Calculated properties

* sapphire (Al2O3), Fe replacing Al, charge +1, spin 1, about C1 symmetry, nucleus: O with 3 Al at 1.88 to 2.01 Å and 1 Fe at 1.92 Å, 1.92 Å from the atom with the most spin: HSE06 ¹⁷O hyperfine coupling (A_xx + A_yy + A_zz)/3 -0.15 MHz, axial component of the ¹⁷O hyperfine tensor, (A∥ − A_iso)/2 3.63 MHz, oxygen-17 quadrupole coupling constant (QCC) -4.11 MHz, EFG asymmetry parameter η 0.84, local spin population from Voronoi analysis -0.028 electrons, l = 1 component of the spin population in the atom's PAW sphere -0.028 electrons
* hydroxylated monoclinic ZrO2(-111), with 4.5 bridging OH per nm², F atom (bonded to C; one of 6 alike) of intact adsorbed hexafluoroacetylacetone (enol), coverage 0.75 per nm²: PBEsol ΔSCF on r2SCAN+rVV10 geometries (remark: its lab check passed, but had no case like this; at best metastable, as a reacted form is lower; a bond of the surface opens) F 1s binding energy (referenced to the vacuum level of the adsorbate-free surface, calibrated to one measured line) 692.76 eV
* gaseous H3PO3, name: phosphonic acid: CCSD(T)//ωB97X-D3(BJ) (remark: not checked against measurements) adiabatic ionization potential 10.76 eV
* gaseous ReF4⁻, triplet, anion of: rhenium tetrafluoride: ωB97M-V//ωB97X-D3(BJ) (remark: the singlet is spin-contaminated, so the true gap may differ much; a ground state's spin is unsure) singlet–triplet electronic energy gap (E_S − E_T) 0.37 eV
* pristine (001) facet of C54-type TiSi2, O atom (in OH; bonded to H, and to Ti of the surface; accepting an H bond from O) of reacted H2O2 (split into OH (on Ti) and OH (on Si and Ti)), coverage 0.64 per nm²: r2SCAN on r2SCAN+rVV10 geometries (remark: the thin slab distorts; the surface is metastable, as it has a lower form; other products may be lower) ground-state partial charge on O from Bader analysis -1.33 e, Bader charge of O with the core hole (hole charge included) -0.85 e, screening electrons gained by the adsorbate with the core hole (Bader count, which overstates charge transfer) 0.38
* β-Si3N4, Ge replacing Si paired with a missing N atom, on the N site with 3 Si neighbours at a mean 1.74 Å, net spin 0 μB at charge +1 and 1 μB at charge 0, in a metastable form at charge 0: r2SCAN + one-dimensional multiphonon theory with HSE06 coupling (remark: other routes probably dominate; such values missed their lab check badly, and real capture can be far faster) direct MPE hole capture cross section at 300 K (initial charge 0) 1.5e-23 cm²
* S⁺ + Ni + 2e⁻ channel in the electron ionization of gas-phase NiS: r2SCAN-D4//ωB97X-D3(BJ) (remark: not checked against measurements; an electronic state is unsure) thermochemical threshold at 0 K 14.28 eV
* L12 NbZn3 [Pm-3m]: r2SCAN + Boltzmann transport (remark: this method missed its lab check) EMFP at 295 K (ρλ product / phonon-limited resistivity) 13.0 nm, electronic mean free path at 295 K, weighted by contribution to the current 14.0 nm
* amorphous indium-gallium oxide (2:1 In:Ga), O atom (bonded to 2 In and 2 Ga; to 1 In and 2 Ga without the defect; 2.85 Å from the defect) at an O vacancy holding one H (charge -1; as H on metal; the missing O was bonded to 2 In and 1 Ga; nearest metals In at 1.4 Å, In at 1.9 Å, Ga at 2.2 Å, In at 3.4 Å and In at 3.4 Å): HSE06 on r2SCAN geometries (remark: such values missed their lab check; a learned potential made the glass; metals trap two of the electrons, and in HSE06 such forms are almost never as stable as charge +1) C_Q (e²qQ/h) of ¹⁷O 2.52 MHz
* amorphous indium-zinc oxide (1:5 In:Zn), Zn atom (bonded to 4 O; 2.82 Å from the defect) at interstitial H (charge -1; as a hydroxyl; nearest metals Zn at 2.4 Å, Zn at 2.4 Å, Zn at 2.6 Å, Zn at 2.8 Å and Zn at 2.9 Å): r²SCAN (remark: not checked against measurements; a learned potential made the glass; it may ionize in a larger cell; metals trap two of the electrons, and in HSE06 such forms are almost never as stable as charge +1; includes a lasting rearrangement of the glass; without the cell's charged background, about 0.2 eV higher per unit of positive charge; with the core hole its sign may differ) initial-state contribution to the Zn 1s binding energy shift from the average over Zn atoms in the defect-free film -0.19 eV, Zn 1s binding energy shift in the initial-state approximation, relative to the same atom without the defect 0.12 eV
* amorphous InGaZnO4 generated with a cooling rate of 270 K/ps, Ga atom (neighbours O at 1.87, 1.90 and 1.91 Å; nearest metal Zn at 2.81 Å; 1.32 Å from the defect) with the most spin in its sphere at an O vacancy (charge +1; the missing O was bonded to 2 In and 1 Ga; nearest metals Ga at 1.3 Å, In at 2.3 Å, In at 3.0 Å, Zn at 3.1 Å and Zn at 3.6 Å): LAK on r2SCAN geometries (remark: a learned potential made the glass; it may ionize in a larger cell; this form is never the stable one in HSE06) s contribution to the local spin moment in the PAW sphere 0.156 electrons, p contribution to the atom's net spin in its projector augmented-wave (PAW) sphere 0.111 electrons, on-site d spin population (PAW sphere) -0.006 electrons
* non-crystalline In–Ga–Zn oxide with [In]:[Ga]:[Zn] = 5:1:3, O atom (bonded to 1 In and 2 Ga; 3.49 Å from the defect) at an O vacancy holding two H (charge +2; as one H on metal and a hydroxyl; the missing O was bonded to 3 In and 1 Ga; nearest metals Ga at 1.8 Å, In at 2.3 Å, In at 2.3 Å, In at 2.3 Å and In at 3.5 Å): HSE06 on r2SCAN geometries (remark: such values missed their lab check; a learned potential made the glass) C_Q (e²qQ/h) of ¹⁷O -4.98 MHz
* hcp Ru(0001) / fluorite PtAl2(110) junction, listed from the bottom up, matched at 15:4 surface cells, strained by up to 1.5%, close-packed rows parallel: PBEsol (remark: the same calculation in r2SCAN missed its lab check; an idealized interface; a lower structure may exist) W_a for PtAl2 over Ru 4.17 J m⁻²
* antiferrodistortive SrTiO3, La replacing Sr, charge +1: r²SCAN (remark: such values missed their lab check, which had only other elements) mean initial-state Ti 2p binding energy shift of 3 atoms at 3.4 Å from the defect centre, relative to the pristine crystal -0.03 eV, mean initial-state Sr 3d binding energy shift of 6 atoms at 3.9 Å from the defect centre, relative to the pristine crystal -0.07 eV
* near-interface V_N, Si3N4 on the polar faces of GaN, 5.1 Å into the amorphous Si3N4 from interface 1, the Ga face, (0001), of GaN against Si3N4, total charge +2, reaction: H in the N vacancy → the vacancy + H on a nearby anion: r²SCAN (remark: one path at one site in one model; may include a change elsewhere in the stack; only H's modes are counted; not checked against measurements) vibrational zero-point term in the forward activation barrier for ¹H -0.082 eV, ZPE correction to the forward barrier (D) -0.058 eV, ΔZPE‡_rev (H) -0.166 eV, ZPE(transition state) − ZPE(final state) for deuterium -0.117 eV, ZPE correction to the reaction energy (H) 0.084 eV, ZPE correction to the reaction energy (D) 0.059 eV
* orthorhombic TaNiTe2 [Pmna], r2SCAN structure, axes c < b < a: r2SCAN with spin–orbit coupling + Boltzmann transport with a constant mean free path (remark: the same calculation in r2SCAN missed its lab check; without dispersion, so weakly bound layers or chains may lie too far apart; so anisotropic that a polycrystal's value can lie far from the mean) ordinary low-field Hall coefficient R_H for B ∥ a at 295 K (negative for electrons) -8.33 ×10⁻¹⁰ m³/C, low-field Hall coefficient R_0 for H ∥ b at T = 295 K 5.81 ×10⁻¹⁰ m³/C, R_H (ordinary, B → 0, B ∥ c, T = 295 K, negative if electron-like) -5.58 ×10⁻¹⁰ m³/C, orientation-averaged normal Hall coefficient at 295 K (low field, negative for n-type conduction) -2.70 ×10⁻¹⁰ m³/C
* AlHMe2 adsorbed on amorphous SiO2 with 4.1 OH per nm², coverage 0.69 per nm², intact: r2SCAN+rVV10 (remark: this method missed its lab check; one small patch, and a learned potential made the glass; counts from the monomer, though the vapour can be largely dimers; the surface is metastable, as it has a lower form; at best metastable, as a reacted form is lower in r2SCAN+rVV10) E_ads (negative for stable adsorption) -1.36 eV
* AlAs [F-43m], slip by 1/2[1-10] on (111), in the shuffle set: HSE06 on r2SCAN geometries (remark: not checked against measurements) unstable SFE with both in-plane and out-of-plane relaxation 1127 mJ/m²
* loss of S⁻ from H2CS on gas-phase electron attachment to leave neutral CH2: CCSD(T)//ωB97X-D3(BJ) (remark: not checked against measurements) thermochemical threshold at 0 K 3.52 eV
* clean (111) surface of copper, reaction [Cl]* + Hf(NMe2)4 → NMe2* + [Cl]Hf(NMe2)3 (Hf(NMe2)4 = tetrakis(dimethylamido)hafnium) at a full inhibitor layer of trichloro(propyl)silane (bound by Si(nPr)Cl3 → SiC3H7Cl2* + Cl*; 2.0 per nm²), 1.48 nm² cell, gas at 10 Pa: transition-state theory on optB88-vdW//r2SCAN+rVV10 (remark: not checked against measurements; from a constrained structure, not a true saddle; the separated products may be too high; with estimated vibrations) log10 of the site-normalised net rate (s⁻¹) at 150 °C, parallel reactions not considered -6.6, log10 of the site-normalised net rate (s⁻¹) at 250 °C, parallel reactions not considered -6.4, log10 of the site-normalised net rate (s⁻¹) at 350 °C, parallel reactions not considered -6.2
* an intermediate of the gas-phase reaction WCl5 + Si(NH2)4 → W(NHSi(NH2)3)Cl4 + HCl, doublet, whose only reacting bonds are the old H-N and the new W-N; second reactant: a molecular model of an amino group; surface modeled: silicon nitride: ωB97X-D3(BJ) (ωB97X-V for some structures) S_rel (298 K, 1 bar, separated reactants as zero) -173.1 J/(mol K)
* gaseous tBuCl⁻, doublet, in loosely held pieces, anion of: tert-butyl chloride: ωB97X-D3(BJ) zero-point energy E_ZP 3.212 eV
* oxygen interstitial (O_i) in a-In-Ga-Zn-O with In:Ga:Zn = 3:1:2, at a site where it rests at charge 0 as a peroxide ion, with O bonded to In at 2.12 Å, In at 2.20 Å, and O bonded to Zn at 2.03 Å, In at 2.19 Å, In at 2.27 Å, Fermi level at the conduction band minimum, against ½O2: DD-PBE0 (remark: a learned potential made the glass; not checked against measurements, and a related check on crystals missed; a single hole may be bound too weakly; one site in one model) charged-state formation energy (q = -1) 0.06 eV
* perovskite BaTiO3 with 2 Ta substituting for Ti and 1 Ba vacancy per 8 formula units, lowest arrangement found, stress-free, space group Cm: HSE06 on r2SCAN+rVV10 geometries (remark: not checked against measurements) calculated band-gap energy 3.41 eV